Simulation summary

The reaction O-SiH2(NEt2)* + O3 → O-SiH2(NEtCHMe-OOOH)* (oxidant's insertion; following O-H* + SiH2(NEt2)2 → O-SiH2(NEt2)* + HNEt2; the grafted Si is bonded to one O of the surface) on α-cristobalite SiO₂(101) terminated by 4.9 non-geminal single silanol groups per nm² (1.63 nm² surface cell) was studied in r²SCAN+rVV10 (remark: an electron probably moves on adsorption; the surface has already gained unpaired spins), where its zero-point correction to E_ads before reaction equals -0.01 eV.
The etch step F2(g) → F (on a further Ge) + F (on the site's own Ge), with none of the surface's bonds parted, though Si-Ge is stretched to 2.9 Å (the first reaction of F2 near the Ge-Si dimer bond of (*Ge)2(*SiF)GeF) on Si₀.₅Ge₀.₅(100)-(2×1), with one F on each dimer atom (1.22 nm² surface cell) was studied in r²SCAN+rVV10 (remark: one random arrangement of the alloy), where its ΔZPE of adsorption before reaction equals 0.03 eV.
Within r²SCAN+rVV10, the etch step (*Si)3SiBr + HF(g) → (*Si)2SiBrF + *SiH (HF breaking the Si-Si back bond) on Si(111) with a monolayer of Br (one on each outermost Si atom) (1.15 nm² surface cell) is found to have a ΔZPE for reactant adsorption of 0.03 eV.
Within r²SCAN+rVV10, the etch step (*N)2(*NH)SiCl + HF(g) → (*N)(*NH)SiClF + *NH (HF breaking the Si-N back bond (to *N)) on (0001)-oriented β-Si₃N₄ covered by NH₂ and NH species at respective areal densities of 6.0 and 6.0 per nm² (1.50 nm² surface cell) is found to have a ΔZPE for reactant adsorption of 0.05 eV and a ZPE correction to the reaction energy (separated reactants → product) of 0.12 eV.
The reaction O-Sn(iPr)(NMe2)2* + H2O → O-Sn(iPr)(NMe2)(OH)* + HNMe2 (co-reactant's ligand exchange; following O-H* + Sn(iPr)(NMe2)3 → O-Sn(iPr)(NMe2)2* + HNMe2; the grafted Sn is bonded to one O of the surface) on hydroxylated In₂O₃ (bixbyite) (111), 3.4 bridging OH/nm^2 (1.78 nm² surface cell) was studied in r²SCAN+rVV10, where its zero-point correction to E_ads before reaction equals 0.12 eV and its difference in zero-point energy between the separated products and the separated reactants (products minus reactants) equals 0.13 eV.
The reaction O-H* + MnCp2 → O-Mn(C5H5)* + CpH (first ligand exchange) on (0001)-oriented α-Al₂O₃ with a hydroxylated surface, 15.3 bridge-bonded OH per nm² (1.37 nm² surface cell) was studied in r²SCAN+rVV10, where its zero-point correction to E_ads before reaction equals 0.08 eV and its difference in zero-point energy between the separated products and the separated reactants (products minus reactants) equals -0.09 eV.